Compound	System	Method	Remark	Result
ligand exchange [Sr(H$_{2}$O)$_{9}$]²⁺ + H$_{3}$SiO$_{4}$⁻ ⇄ [Sr(H$_{3}$SiO$_{4}$)(H$_{2}$O)$_{6}$]⁺ + 3 H$_{2}$O in aqueous medium	ligand, in any protonation state: silicate	LC-ωPBE-D3(BJ)/SMD//B3LYP-D4 with no outer waters	the same calculation in ωB97M-V/SMD missed its lab check; the method's mean absolute error on like measurements is 8.8 log units	binding constant expressed as log10 K at 25 °C 6.8
complex formation step C$_{2}$H$_{3}$N$_{3}$ + [Ru(H$_{2}$O)$_{6}$]³⁺ ⇌ [Ru(C$_{2}$H$_{3}$N$_{3}$)(H$_{2}$O)$_{5}$]³⁺ + H$_{2}$O in aqueous medium	ligand, in any protonation state: 1,2,3-triazole	r2SCAN-D4/SMD//B3LYP-D4 with no outer waters	the same calculation in ωB97M-V/SMD missed its lab check; the method's mean absolute error on like measurements is 8.8 log units	binding constant expressed as log10 K at 25 °C 9.8
ligand exchange [Sn(H$_{2}$O)$_{5}$]²⁺ + C$_{3}$H$_{3}$N$_{2}$⁻ ⇄ [Sn(C$_{3}$H$_{4}$N$_{2}$)(OH)(H$_{2}$O)$_{2}$]⁺ + 2 H$_{2}$O in aqueous medium	ligand, in any protonation state: pyrazole	r2SCAN-D4/SMD//B3LYP-D4 with no outer waters	the same calculation in ωB97M-V/SMD missed its lab check; the method's mean absolute error on like measurements is 8.8 log units	binding constant expressed as log10 K at 25 °C 22.8
ligand substitution [In(H$_{2}$O)$_{6}$]³⁺ + C$_{5}$HF$_{6}$O$_{2}$⁻ → [In(C$_{5}$HF$_{6}$O$_{2}$)(H$_{2}$O)$_{4}$]²⁺ + 2 H$_{2}$O in water	ligand, in any protonation state: hexafluoroacetylacetonate	ωB97M-V/SMD//B3LYP-D4 with 12 explicit outer waters	this method missed its lab check; the method's mean absolute error on like measurements is 1.8 log units	binding constant expressed as log10 K at 25 °C 4.3; standard Gibbs free energy change for the reaction at 25 °C -24.8 kJ/mol
the aqueous equilibrium [Cd(H2O)7]²⁺ + C3H4N2 ⇌ [Cd(C3H4N2)(H2O)5]²⁺ + 2 H2O	ligand, in any protonation state: pyrazole	PBE0-D3(BJ)/SMD//B3LYP-D4 with no outer waters	the same calculation in ωB97M-V/SMD missed its lab check; the method's mean absolute error on like measurements is 8.8 log units	binding constant expressed as log10 K at 25 °C 3.8
the aqueous equilibrium [Ga(C3H2O4)(H2O)4]⁺ + C3H2O4²⁻ ⇌ [Ga(C3H2O4)2(H2O)2]⁻ + 2 H2O	ligand, in any protonation state: malonate	LC-ωPBE-D3(BJ)/SMD//B3LYP-D4 with no outer waters	the same calculation in ωB97M-V/SMD missed its lab check; the method's mean absolute error on like measurements is 8.8 log units	binding constant expressed as log10 K at 25 °C 20.7
the aqueous equilibrium [Ir(H2O)6]³⁺ + NH2OH ⇌ [Ir(NH2OH)(H2O)5]³⁺ + H2O	ligand, in any protonation state: hydroxylamine	PBE0-D3(BJ)/SMD//B3LYP-D4 with 12 explicit outer waters	the same calculation in ωB97M-V/SMD missed its lab check; the method's mean absolute error on like measurements is 2.2 log units	binding constant expressed as log10 K at 25 °C 11.9
reaction [Mn(HO$_{2}$)(H$_{2}$O)$_{5}$]²⁺ + HO$_{2}$⁻ ⇌ [Mn(HO$_{2}$)$_{2}$(H$_{2}$O)$_{4}$]⁺ + H$_{2}$O in aqueous solution	ligand, in any protonation state: peroxide	PBE0-D3(BJ)/SMD//B3LYP-D4 with 12 explicit outer waters	the same calculation in ωB97M-V/SMD missed its lab check; the method's mean absolute error on like measurements is 2.2 log units; spin-contaminated	binding constant expressed as log10 K at 25 °C 7.5
reaction [Co(H$_{2}$O)$_{6}$]²⁺ + NO$_{3}$⁻ ⇌ [Co(NO$_{3}$)(H$_{2}$O)$_{5}$]⁺ + H$_{2}$O in aqueous solution	ligand, in any protonation state: nitrate	PBE0-D3(BJ)/SMD//B3LYP-D4 with 12 explicit outer waters	the same calculation in ωB97M-V/SMD missed its lab check; the method's mean absolute error on like measurements is 2.2 log units	binding constant expressed as log10 K at 25 °C 1.4
reaction [Ga(C$_{2}$H$_{3}$O$_{2}$)(H$_{2}$O)$_{5}$]²⁺ + C$_{2}$H$_{3}$O$_{2}$⁻ ⇌ [Ga(C$_{2}$H$_{3}$O$_{2}$)$_{2}$(H$_{2}$O)$_{4}$]⁺ + H$_{2}$O in aqueous solution	ligand, in any protonation state: acetate	ωB97M-V/C-PCM//B3LYP-D4 with no outer waters	the same calculation in ωB97M-V/SMD missed its lab check	binding constant expressed as log10 K at 25 °C 19.9
ligand-exchange reaction [Ag(H$_{2}$O)$_{4}$]⁺ + NH$_{3}$ → [Ag(NH$_{3}$)(H$_{2}$O)]⁺ + 3 H$_{2}$O in aqueous solution	-	r2SCAN-D4/SMD//B3LYP-D4 with 12 explicit outer waters	the same calculation in ωB97M-V/SMD missed its lab check; the method's mean absolute error on like measurements is 1.9 log units	binding constant expressed as log10 K at 25 °C 3.7
the aqueous equilibrium [Ni(NO3)(H2O)5]⁺ + NO3⁻ ⇌ [Ni(NO3)2(H2O)4] + H2O	ligand, in any protonation state: nitrate	LC-ωPBE-D3(BJ)/SMD//B3LYP-D4 with no outer waters	the same calculation in ωB97M-V/SMD missed its lab check; the method's mean absolute error on like measurements is 8.8 log units	binding constant expressed as log10 K at 25 °C -0.3
complex formation step NH$_{3}$ + [Ru(NH$_{3}$)$_{4}$(H$_{2}$O)$_{2}$]³⁺ ⇌ [Ru(NH$_{3}$)$_{5}$(H$_{2}$O)]³⁺ + H$_{2}$O in aqueous medium	-	PBE0-D3(BJ)/SMD//B3LYP-D4 with no outer waters	the same calculation in ωB97M-V/SMD missed its lab check; the method's mean absolute error on like measurements is 8.8 log units	binding constant expressed as log10 K at 25 °C 9.3
the aqueous equilibrium [Zn(H2O)6]²⁺ + H2NSO3⁻ ⇌ [Zn(H2NSO3)(H2O)5]⁺ + H2O	ligand, in any protonation state: sulfamate	r2SCAN-D4/SMD//B3LYP-D4 with no outer waters	the same calculation in ωB97M-V/SMD missed its lab check; the method's mean absolute error on like measurements is 8.8 log units	binding constant expressed as log10 K at 25 °C 2.6
the aqueous equilibrium [Sr(H2O)9]²⁺ + NH3 ⇌ [Sr(NH3)(H2O)8]²⁺ + H2O	-	ωB97M-V/SMD//B3LYP-D4 with 12 explicit outer waters	this method missed its lab check; the method's mean absolute error on like measurements is 1.8 log units	binding constant expressed as log10 K at 25 °C 0.9; standard Gibbs free energy change for the reaction at 25 °C -5.3 kJ/mol
reaction [Co(H$_{2}$O)$_{6}$]²⁺ + NCS⁻ ⇌ [Co(NCS)(H$_{2}$O)$_{5}$]⁺ + H$_{2}$O in aqueous solution	ligand, in any protonation state: thiocyanate	PBE0-D3(BJ)/SMD//B3LYP-D4 with 12 explicit outer waters	the same calculation in ωB97M-V/SMD missed its lab check; the method's mean absolute error on like measurements is 2.2 log units	binding constant expressed as log10 K at 25 °C 4.9
aqueous complexation of [Ga(H$_{2}$O)$_{6}$]³⁺ with the dianion C$_{4}$H$_{4}$O$_{6}$²⁻ yielding [Ga(C$_{4}$H$_{4}$O$_{6}$)(H$_{2}$O)$_{4}$]⁺ plus 2 H$_{2}$O	ligand, in any protonation state: L-tartrate	ωB97M-V/C-PCM//B3LYP-D4 with no outer waters	the same calculation in ωB97M-V/SMD missed its lab check	binding constant expressed as log10 K at 25 °C 32.7
reaction [Ni(H$_{2}$O)$_{6}$]²⁺ + C$_{6}$H$_{4}$N$_{3}$⁻ ⇌ [Ni(C$_{6}$H$_{4}$N$_{3}$)(H$_{2}$O)$_{5}$]⁺ + H$_{2}$O in aqueous solution	ligand, in any protonation state: benzotriazole	LC-ωPBE-D3(BJ)/SMD//B3LYP-D4 with no outer waters	the same calculation in ωB97M-V/SMD missed its lab check; the method's mean absolute error on like measurements is 8.8 log units	binding constant expressed as log10 K at 25 °C 9.5
reaction [Zn(H$_{2}$O)$_{6}$]²⁺ + CHN$_{4}$⁻ ⇌ [Zn(CHN$_{4}$)(H$_{2}$O)$_{5}$]⁺ + H$_{2}$O in aqueous solution	ligand, in any protonation state: tetrazolate	ωB97M-V/SMD//B3LYP-D4 with 12 explicit outer waters	this method missed its lab check; the method's mean absolute error on like measurements is 1.8 log units	binding constant expressed as log10 K at 25 °C 5.1; standard Gibbs free energy change for the reaction at 25 °C -29.1 kJ/mol
the aqueous equilibrium [Fe(H2O)6]³⁺ + C3H4N2 ⇌ [Fe(C3H4N2)(H2O)5]³⁺ + H2O	ligand, in any protonation state: pyrazole	ωB97M-V/C-PCM//B3LYP-D4 with no outer waters	the same calculation in ωB97M-V/SMD missed its lab check	binding constant expressed as log10 K at 25 °C 5.9
reaction [Cu(H$_{2}$O)$_{6}$]²⁺ + CH$_{4}$N$_{2}$O ⇌ [Cu(CH$_{4}$N$_{2}$O)(H$_{2}$O)$_{5}$]²⁺ + H$_{2}$O in aqueous solution	ligand, in any protonation state: urea	LC-ωPBE-D3(BJ)/SMD//B3LYP-D4 with no outer waters	the same calculation in ωB97M-V/SMD missed its lab check; the method's mean absolute error on like measurements is 8.8 log units	binding constant expressed as log10 K at 25 °C 2.8
reaction [Fe(NO$_{3}$)$_{2}$(H$_{2}$O)$_{4}$]⁺ + NO$_{3}$⁻ ⇌ [Fe(NO$_{3}$)$_{3}$(H$_{2}$O)$_{2}$] + 2 H$_{2}$O in aqueous solution	ligand, in any protonation state: nitrate	LC-ωPBE-D3(BJ)/SMD//B3LYP-D4 with no outer waters	the same calculation in ωB97M-V/SMD missed its lab check; the method's mean absolute error on like measurements is 8.8 log units	binding constant expressed as log10 K at 25 °C 5.2
Cl⁻ binding to [Fe(H$_{2}$O)$_{6}$]³⁺ in water to give [FeCl(H$_{2}$O)$_{5}$]²⁺ and H$_{2}$O	-	ωB97M-V/SMD//B3LYP-D4 with 12 explicit outer waters	this method missed its lab check; the method's mean absolute error on like measurements is 1.8 log units	binding constant expressed as log10 K at 25 °C 0.5; standard Gibbs free energy change for the reaction at 25 °C -2.8 kJ/mol
binding of F⁻ to [Ca(H$_{2}$O)$_{9}$]²⁺ in water to give [CaF(H$_{2}$O)$_{7}$]⁺ and 2 H$_{2}$O	-	ωB97M-V/SMD//B3LYP-D4 with no outer waters	this method missed its lab check; the method's mean absolute error on like measurements is 8.1 log units	binding constant expressed as log10 K at 25 °C 14.9; standard Gibbs free energy change for the reaction at 25 °C -84.9 kJ/mol